compound  case  theory  remark  result
chlorinated monoclinic HfO2(-111), with 2.3 terminal Cl and 6.9 bridging Cl per nm²  reaction Cl* + RuO4 → RuO4Cl* (bound by one of its O in the place of that Cl), 1.31 nm² cell  r²SCAN+rVV10  not checked against measurements; includes the strain of a crowded layer  reaction energy (from the separated reactants to the adsorbed products) 0.60 eV
clean TiN (100) facet  reaction Mo(cht)(CO)3 → C10H7MoO3* + H* (by C-H scission, on the surface's metal atoms; Mo(cht)(CO)3 = tricarbonyl(cycloheptatriene)molybdenum) at a full inhibitor layer of 3-hexyne (bound by hexyne → C6H9* + ½ H2; 2.8 per nm²), at a gas pressure of 10 Pa, in a 1.78 nm² simulation cell  transition-state theory on optB88-vdW//r²SCAN+rVV10  not checked against measurements; a product has no bond to the surface, and might desorb; with estimated vibrations  log10 of the reverse rate constant in s⁻¹ (250 °C) -1.1